Within r2SCAN meta-GGA, the (210) surface of Y6ZrTe8 (space group P-1) is found to have a r²SCAN adsorption energy E$_{ads}$ of molecularly adsorbed H$_{2}$ of -0.33 eV. The (310) surface of scandium zirconium nitride (ScZr$_{4}$N$_{4}$) (space group I4/m) was studied in r2SCAN meta-GGA, where its r²SCAN adsorption energy E$_{ads}$ of molecularly adsorbed H$_{2}$ equals -0.23 eV. Within r2SCAN meta-GGA, the (011) surface of rhodium tin arsenide (Rh$_{2}$SnAs) (space group P2$_{1}$/m) is found to have a r²SCAN adsorption energy E$_{ads}$ of molecularly adsorbed H$_{2}$ of -0.13 eV. The (10$\bar{1}$10) surface of MgTi$_{4}$C$_{2}$N$_{3}$ (space group R$\bar{3}$m) was studied in r2SCAN meta-GGA, where its r²SCAN adsorption energy E$_{ads}$ of molecularly adsorbed H$_{2}$ equals -0.12 eV. Within r2SCAN meta-GGA, the (10$\bar{1}$1) surface of Tb$_{2}$OSeF$_{2}$ (space group P6$_{3}$/m) is found to have a r²SCAN adsorption energy E$_{ads}$ of molecularly adsorbed H$_{2}$ of -0.17 eV. Within r2SCAN meta-GGA, the (110) surface of Mg32OTe31 (space group P-43m) is found to have a r²SCAN adsorption energy E$_{ads}$ of molecularly adsorbed H$_{2}$ of -0.11 eV. Within r2SCAN meta-GGA, the (001) surface of Ag2Nb3S6 (space group Cmc21) is found to have a r²SCAN adsorption energy E$_{ads}$ of molecularly adsorbed H$_{2}$ of -0.26 eV. Within r2SCAN meta-GGA, the (10$\bar{1}$) surface of magnesium zinc oxide (Mg$_{2}$Zn$_{5}$O$_{7}$) (space group P2$_{1}$) is found to have a r²SCAN adsorption energy E$_{ads}$ of molecularly adsorbed H$_{2}$ of -0.14 eV. The (001) surface of La$_{6}$TeI$_{10}$ (space group P$\bar{1}$) was studied in r2SCAN meta-GGA, where its r²SCAN adsorption energy E$_{ads}$ of molecularly adsorbed H$_{2}$ equals -0.16 eV. The (110) surface of magnesium molybdenum oxide (MgMo$_{2}$O$_{6}$) (space group P4$_{2}$/mnm) was studied in r2SCAN meta-GGA, where its r²SCAN adsorption energy E$_{ads}$ of molecularly adsorbed H$_{2}$ equals -0.13 eV. The (110) surface of Rh-Pd-Zn-In compound Rh$_{2}$Pd$_{6}$ZnIn$_{7}$ (space group Fd$\bar{3}$m) was studied in r2SCAN meta-GGA, where its r²SCAN adsorption energy E$_{ads}$ of molecularly adsorbed H$_{2}$ equals -0.21 eV. Within r2SCAN meta-GGA, the (001) surface of Ba$_{28}$In$_{24}$OSe$_{19}$ (space group Cm) is found to have a r²SCAN adsorption energy E$_{ads}$ of molecularly adsorbed H$_{2}$ of -0.09 eV. Within r2SCAN meta-GGA, the (101) surface of Co2GeAs (space group Pmn21) is found to have a r²SCAN adsorption energy E$_{ads}$ of molecularly adsorbed H$_{2}$ of -0.39 eV. The (32$\bar{1}$) surface of Nb-Cu-Au-In compound NbCu$_{2}$Au$_{15}$In$_{2}$ (space group C2/m) was studied in r2SCAN meta-GGA, where its r²SCAN adsorption energy E$_{ads}$ of molecularly adsorbed H$_{2}$ equals -0.56 eV. The (110) surface of ordered RhIn$_{0.5}$Ga$_{0.5}$ (space group Fm$\bar{3}$m) was studied in r2SCAN meta-GGA, where its r²SCAN adsorption energy E$_{ads}$ of molecularly adsorbed H$_{2}$ equals -0.54 eV. The (100) surface of Zn$_{2}$Mn$_{2}$GaRhO$_{8}$ (space group P4$_{3}$2$_{1}$2) was studied in r2SCAN meta-GGA, where its r²SCAN adsorption energy E$_{ads}$ of molecularly adsorbed H$_{2}$ equals -0.77 eV. The (10$\bar{1}$4) surface of Rb$_{6}$OSeF$_{2}$ (space group R$\bar{3}$) was studied in r2SCAN meta-GGA, where its r²SCAN adsorption energy E$_{ads}$ of molecularly adsorbed H$_{2}$ equals -0.10 eV. The (100) surface of rhodium tin telluride (Rh$_{2}$SnTe) (space group P2$_{1}$/c) was studied in r2SCAN meta-GGA, where its r²SCAN adsorption energy E$_{ads}$ of molecularly adsorbed H$_{2}$ equals -0.14 eV. The (110) surface of Co3CuGa4 (space group Im-3m) was studied in r2SCAN meta-GGA, where its r²SCAN adsorption energy E$_{ads}$ of molecularly adsorbed H$_{2}$ equals -0.31 eV. The (01$\bar{1}$4) surface of Y$_{6}$GeTe$_{5}$ (space group P$\bar{3}$m1) was studied in r2SCAN meta-GGA, where its r²SCAN adsorption energy E$_{ads}$ of molecularly adsorbed H$_{2}$ equals -0.19 eV. The (001) surface of calcium cobalt oxide (CaCo$_{3}$O$_{6}$) (space group Cmcm) was studied in r2SCAN meta-GGA, where its r²SCAN adsorption energy E$_{ads}$ of molecularly adsorbed H$_{2}$ equals -0.23 eV. The (111) surface of scandium germanide (ScGe$_{2}$) (space group Cmcm) was studied in r2SCAN meta-GGA, where its r²SCAN adsorption energy E$_{ads}$ of molecularly adsorbed H$_{2}$ equals -0.19 eV. The (10$\bar{1}$) surface of indium hafnium sulfide (InHf$_{3}$S$_{6}$) (space group C2/m) was studied in r2SCAN meta-GGA, where its r²SCAN adsorption energy E$_{ads}$ of molecularly adsorbed H$_{2}$ equals -0.13 eV. The (100) surface of bismuth cobalt sulfide (BiCoS) (space group P2$_{1}$3) was studied in r2SCAN meta-GGA, where its r²SCAN adsorption energy E$_{ads}$ of molecularly adsorbed H$_{2}$ equals -0.48 eV.